According to ωB97M-V/C-PCM//B3LYP-D4, the aqueous reaction H3PO4 + Al(NH2)2(NH3)(NHAl(NH2)2(NH3)) → P(O)(OH)2(OAl(NH2)2(NH3)) + Al(NH2)3(NH3) (undissociated molecules at 1 mol/L in pure water, no explicit solvent) (remark: checked against only a few measurements) has a ΔG_rxn at 25 °C of -138.7 kJ mol⁻¹. At the ωB97M-V/C-PCM//B3LYP-D4 level, bond-breaking attack by aqueous HF, with H3O⁺ present, on the Zr–O bond of the Zr-silicate model cluster Zr(OSiH3)2(OH)–OSiH3 (3 additional explicit water molecules, 1 M preassociated etchant, incoming ligand binds to the metal first) (remark: this method missed its lab check; the metal has fewer neighbors than in many solids, so may react far more easily than its film; the metal may hold too few waters; ωB97M-V's barriers on metals are below measured ones; forms with a further bridge, which can be much lower, were left out) shows a Gibbs free energy barrier at 25 °C (largest rise from the reactants or any preceding minimum) of 27.3 kJ mol⁻¹ and a log10 of the reaction rate per bond in 1/s from the Eyring equation at 25 °C with the preassociated etchant complex at 1 M of 8.0.